Simulation summary

DFT (r2SCAN) gives an In atom (bonded to 6 O; 3.72 Å from the defect) at an O vacancy holding one H (charge +1; as H on metal; the missing O was bonded to 1 In, 1 Ga and 1 Zn; nearest metals Ga at 2.0 Å, Zn at 2.0 Å, In at 2.5 Å, Zn at 3.2 Å and In at 3.4 Å) in glassy InGaZnO$_{4}$ (remark: such values missed their lab check, which had only other elements; a learned potential made the glass) a ¹¹⁵In nuclear quadrupole coupling constant (C_Q) of 154 MHz and an asymmetry η$_{Q}$ of the quadrupole coupling tensor of 0.89.